gas-phase reaction SiH2Me2 + NH3 → SiH2Me(NH2) + CH4 by transition-state theory on ωB97M(2)//PBE0-D3(BJ) (remark: not checked against measurements; the barrier from the reactants' complex may be much higher) => log10(k′/s⁻¹), with k′ the pseudo-first-order rate constant at 100 Pa co-reactant and 200 °C -20.6, log10(k′/s⁻¹), with k′ the pseudo-first-order rate constant at 100 Pa co-reactant and 300 °C -16.4, log10(k′/s⁻¹), with k′ the pseudo-first-order rate constant at 100 Pa co-reactant and 400 °C -13.5
gas-phase reaction CoCp(CO)2 + NH3 → Co(NH2)(CO)2 + CpH by transition-state theory on r²SCAN-D4//ωB97M-V (remark: not checked against measurements; the saddle lies below the separated products; a ground state's spin is unsure; the products need a change of spin; the barrier from the reactants' complex may be much higher) => log10(k′/s⁻¹), with k′ the pseudo-first-order rate constant at 100 Pa co-reactant and 200 °C -16.7, log10(k′/s⁻¹), with k′ the pseudo-first-order rate constant at 100 Pa co-reactant and 300 °C -13.4, log10(k′/s⁻¹), with k′ the pseudo-first-order rate constant at 100 Pa co-reactant and 400 °C -11.0
gas-phase reaction WO2Br2 + H2 → WO2HBr + HBr by transition-state theory on CCSD(T)//PBE0-D3(BJ) (remark: not checked against measurements) => log10(k′/s⁻¹), with k′ the pseudo-first-order rate constant at 100 Pa co-reactant and 200 °C -12.5, log10(k′/s⁻¹), with k′ the pseudo-first-order rate constant at 100 Pa co-reactant and 300 °C -9.6, log10(k′/s⁻¹), with k′ the pseudo-first-order rate constant at 100 Pa co-reactant and 400 °C -7.5
the gas-phase reaction Nb(OEt)5 + H2 → NbH(OEt)4 + EtOH by transition-state theory on CCSD(T)//PBE0-D3(BJ) (remark: not checked against measurements; the saddle lies below the separated products) => log10(k′/s⁻¹), with k′ the pseudo-first-order rate constant at 100 Pa co-reactant and 200 °C -8.9, log10(k′/s⁻¹), with k′ the pseudo-first-order rate constant at 100 Pa co-reactant and 300 °C -6.8, log10(k′/s⁻¹), with k′ the pseudo-first-order rate constant at 100 Pa co-reactant and 400 °C -5.3